Experimentally, SiC (P63mc) has a formation enthalpy of -66.6 kJ/mol (4H). 4H-SiC (initial structure: P63mc, variant 1) was studied in PBE+D3(BJ), where its enthalpy of formation equals -0.28 eV atom⁻¹.

Within GGA-PBE, rhombohedral Mg1 O6 Pb1 Sn2 (R3, No. 146) is found to have an enthalpy of formation of -1.69 eV atom⁻¹.

Within GGA-PBE, trigonal Mg1 N2 Zn2 (P3̄m1, No. 164) is found to have an elastic tensor component C33 of 163.6 GPa, an elastic tensor component C44 of 64.95 GPa, a Poisson's ratio ν_H in the Hill approximation of 0.309, a polycrystalline longitudinal elastic wave velocity v_l of 6.085 km s⁻¹, a polycrystalline shear wave velocity of 3.198 km s⁻¹ and a θ_D from the mean sound velocity of 474.8 K.

Within GGA-PBE, orthorhombic Mn1 Sc1 V1 Zr1 (Pmmm, No. 47) (+2.25% shear deformation between [100] and [010]) (remark: not the ground state) is found to have an electronic DOS in a window of about ±0.2 eV centered on the Fermi energy of 1.264 states/eV per atom, an average Fermi velocity of 2.275 10⁵ m/s, a degree of spin polarisation around E_F of -52.20 %, a highest spin magnetic moment among all atomic sites of 2.706 Bohr magnetons, a strain energy per atom of 1.058 meV atom⁻¹ and a shear component of the stress tensor of 0.889 GPa.